DFT results

The (001) face of HfSr$_2$O$_4$ [Pbca, No. 61] was studied in the study of adsorption in HSE06+D4 (starting from r²SCAN's structures), where its F* adsorption energy ΔE$_{ads}$ (hybrid DFT, HSE06+D4) equals 0.65 eV.
MoFe3B4 [Pm] was studied in r2SCAN, where its enthalpy of formation equals -0.29 eV atom⁻¹.
The (20$\bar{1}$) face of Sc$_5$Te$_8$ [C2/m, No. 12] was studied in r²SCAN+rVV10, where its specific surface energy equals 0.55 J/m2.
The (001) face of Ti$_2$HfKN$_4$ [P2$_1$/m, No. 11] was studied in r2SCAN, where its WF equals 2.56 eV.
Within HSE06, Sc$_2$RbCsO$_4$ [Pc, No. 7] is found to have a calculated direct band gap of 5.13 eV.
An isolated Ho solute atom in holmium molybdenum carbide HoMo₁₅C₈ [P1] was studied in r2SCAN, where its dissolution energy of the dopant equals 0.14 eV, its dopant solution energy at the solubility limit equals 1.32 eV and its volume change per dopant atom equals 8.0 Å³.
Within r2SCAN, La5NiBi2 [Pnma] is found to have an enthalpy of formation of -0.77 eV atom⁻¹.
Ga$_4$Ag$_3$Se$_8$ [P$\bar{4}$, No. 81] was studied in r²SCAN+rVV10, where its net magnetization equals 0.00 μB per atom.
Within G₀W₀@r²SCAN, with spin-orbit coupling where it matters, at 300 K, CaY2HfSe6 [C2/m] (start: r²SCAN, carriers: electrons) is found to have a m*$_{DOS}$ (electrons, G0W0) of 1.01 m₀.
Al$_4$BeMg$_3$Si$_4$C$_9$ [Cmcm, No. 63] was studied in LDA, where its shear modulus equals 128 GPa and its modulus of elasticity equals 308 GPa.
ScZn$_3$N$_3$ [P6$_3$/mmc, No. 194] was studied in r2SCAN, where its calculated direct band gap equals 0.94 eV.
The (110) face of antiperovskite Ca$_3$SbN was studied in r2SCAN, where its specific surface energy equals 1.01 J/m2.
CaMg4Se4S [I4/m] was studied in r²SCAN+rVV10, where its bulk modulus K equals 66 GPa.
Ba3HgTe3 [P4/nmm] was studied in HSE06, where its calculated E$_{gap}$ equals 1.56 eV.
MnCu$_6$Sb$_6$SiF$_{42}$ [R$\bar{3}$, No. 148] was studied in r2SCAN (remark: the magnetic order is undecided), where its largest local moment equals 4.22 μB, its magnetic polarization J equals 0.07 T and its energy of the lowest non-ferromagnetic order relative to the ferromagnetic state equals 0.0 meV per magnetic atom.
Ga$_2$SiO$_5$ [Pnnm, No. 58] was studied in r2SCAN, where its energy separation to the next conduction band at the CBM equals 2.58 eV, its smallest energy separation to the next band among states near the valence band maximum equals 0.00 eV, its minimum eigenvalue of the hole effective-mass tensor equals 3.45 m₀, its effective hole mass m$_h$* along the direction of largest mass equals 15.69 m₀, its magnitude of the exchange splitting of the valence band edge equals 0.00 eV and its separation ΔE between the top valence band and the next lower band at the hole band edge equals 0.06 eV.
Within HSE06, CoLa$_2$LiO$_6$ [P2$_1$/c, No. 14] is found to have a calculated E$_{gap}$ of 1.79 eV.
TlCl$_3$ [Pnnm, No. 58] was studied in r²SCAN+rVV10, where its average volume per atom equals 26.3 Å³/atom.
Within r²SCAN+U+rVV10, CuBiO$_2$ [P2$_1$/m, No. 11] is found to have a density of 8.02 g/cm³ and an E$_{compound}$ − E$_{competing}$ phases of 42 meV per atom.
Within r2SCAN, the (30$\bar{3}$1) face of IrOs$_3$ [P6$_3$/mmc, No. 194] is found to have a WF of 5.28 eV.
CdAl3PbAs5 [P1] was studied in r2SCAN, where its ion-clamped dielectric constant (r²SCAN) equals 12.04.
The (011) face of MoMgO$_4$ [P$\bar{1}$, No. 2] was studied in r²SCAN+rVV10, where its specific surface energy equals 0.57 J/m2.
Within LDA, the (150) face of IrCa$_2$N [Cmcm, No. 63] is found to have a specific surface energy of 0.36 J/m2.
Within r2SCAN, Zr$_6$KSe$_8$ [P$\bar{3}$, No. 147] is found to have an average volume per atom of 23.6 Å³/atom.
Within r2SCAN, the (001) surface of Nb5C4H [I4/m] is found to have a non-dissociative NH$_3$ adsorption energy with the r2SCAN functional of -0.98 eV.
Measurements on ZnCa2Si2O7 (P-421m) find a density of 3.357 g/cm³ (hardystonite, X-ray). melilite-type ZnCa$_2$Si$_2$O$_7$ was studied in r2SCAN, where its density equals 3.42 g/cm³, its E$_{compound}$ − E$_{competing}$ phases equals 8 meV per atom and its cohesive energy equals 5.90 eV atom⁻¹.
Within r²SCAN+rVV10, Ca$_2$TeS [P6$_3$/mmc, No. 194] is found to have a density of 3.66 g/cm³, an E$_{compound}$ − E$_{competing}$ phases of 62 meV per atom and a cohesive energy of 4.65 eV atom⁻¹.
Zn$_4$Pd$_7$Hf$_4$ [P$\bar{4}$3m, No. 215] was studied in r2SCAN, where its density equals 11.43 g/cm³, its E$_{compound}$ − E$_{competing}$ phases equals 81 meV per atom, its cohesive energy equals 4.60 eV atom⁻¹ and its electronic density of states at the Fermi level N(E$_F$) equals 0.59 per eV per atom.
The (021) face of K$_2$NH$_2$ [C2, No. 5] was studied in r²SCAN+rVV10 (remark: perhaps lowered by a distortion), where its specific surface energy equals 0.13 J/m2.
Within r2SCAN, ThCr$_4$La$_{11}$N$_{20}$ [Cm, No. 8] is found to have a density of 7.05 g/cm³, an E$_{compound}$ − E$_{competing}$ phases of 2 meV per atom, a cohesive energy of 5.84 eV atom⁻¹ and an electronic density of states at the Fermi level N(E$_F$) of 0.18 per eV per atom.
Within r2SCAN, Ni$_3$ZnLi$_2$O$_8$ [P2$_1$3, No. 198] is found to have an average volume per atom of 9.2 Å³/atom.
NiGe$_2$ [Fm$\bar{3}$m, No. 225] was studied in r2SCAN, where its density equals 7.39 g/cm³, its E$_{compound}$ − E$_{competing}$ phases equals 63 meV per atom, its cohesive energy equals 4.25 eV atom⁻¹ and its electronic density of states at the Fermi level N(E$_F$) equals 0.34 per eV per atom.